Calculated properties

## InGa3Al2N6 [P3m1, No. 156], C dopant on a N site (C_N) (next to 4 Al), 1 in 18
PBE results
net spin magnetic moment per cell: 0.989 Bohr magnetons
maximum atom-resolved spin moment: 0.261 Bohr magnetons

## Ge3N4 [P31c, No. 159], O dopant on a N site (O_N) (site 2 of 4), 1 in 16
HSE06 results
remark: doubtful
net spin magnetic moment per cell: 0.000 Bohr magnetons
maximum atom-resolved spin moment: 0.000 Bohr magnetons

## TiSiO4 [I-4, No. 82], Al dopant on a Si site (Al_Si), 1 in 4
vdW-DF-cx results
remark: doubtful
net spin magnetic moment per cell: 0.170 Bohr magnetons
maximum atom-resolved spin moment: 0.018 Bohr magnetons

## ordered Ga0.75Al0.25As [P3m1, No. 156], neutral vacancy on the As sublattice (V_As) (site 4 of 4), 32-atom cell
rSCAN results
remark: doubtful: the moment doesn't fit the electron count, so bands are partly filled on this k-mesh
net spin magnetic moment per cell: 0.543 Bohr magnetons
maximum atom-resolved spin moment: 0.071 Bohr magnetons

## WSe2, Nb dopant on a W site (Nb_W) in a sheet, 14.3% Nb
HSE06 results
remark: doubtful: the k-mesh, or the interpolation on it, may be too coarse
net spin magnetic moment per cell: 1 Bohr magnetons
maximum atom-resolved spin moment: 0.250 Bohr magnetons

## K3ZnH5 [I4/mcm, No. 140], neutral vacancy on the K sublattice (V_K) (10-fold site), 36-atom cell
PBEsol results
net spin magnetic moment per cell: 1 Bohr magnetons
maximum atom-resolved spin moment: 0.046 Bohr magnetons

## CsFeS2 [Imm2, No. 44], neutral vacancy on the Fe sublattice (V_Fe), 32-atom cell
PBE results
net spin magnetic moment per cell: 2 Bohr magnetons
maximum atom-resolved spin moment: 2.692 Bohr magnetons

## BN [Fmm2], C substituting for N, 1 in 12
LDA results
remark: doubtful: the moment doesn't fit the electron count, so bands are partly filled on this k-mesh
net spin magnetic moment per cell: 0.898 Bohr magnetons
maximum atom-resolved spin moment: 0.368 Bohr magnetons

## Ba2ZnMoO6 [Fm-3m], N substituting for O, 1 in 24
PBE+U results
remark: doubtful
net spin magnetic moment per cell: 1 Bohr magnetons

## In2Ga2Se3Te [P3m1], Mn substituting for In (site 1 of 2), 1 in 8
PW91 results
remark: doubtful
net spin magnetic moment per cell: 4.035 Bohr magnetons

## SrCrO2 [P4/mmm, No. 123], Au dopant on a Cr site (Au_Cr), 1 in 8
PBE results
remark: doubtful: the moment doesn't fit the electron count, so bands are partly filled on this k-mesh
net spin magnetic moment per cell: 3.742 Bohr magnetons
maximum atom-resolved spin moment: 3.006 Bohr magnetons

## H4NF [P63mc], neutral F vacancy, 36-atom cell
PBE+D3(BJ) results
net spin magnetic moment per cell: 0.958 Bohr magnetons
maximum atom-resolved spin moment: 0.270 Bohr magnetons